Q: What does DFT-r2SCAN give for LaHgAlSe$_4$ [Ama2]?
A: The formation energy per atom is -1.27 eV/atom.

Q: What does DFT-r2SCAN give for BaSr$_2$TeO$_6$ [P2$_1$/c]?
A: The formation energy per atom is -2.55 eV/atom.

Q: What does r2SCAN+rVV10 give for Ag3PF6 [P-31m]?
A: The formation energy per atom is -1.82 eV/atom.

Task: estimate the DFT-PBE result for MgIn3AsTe4 [Cm].
Answer: formation energy per atom -0.40 eV/atom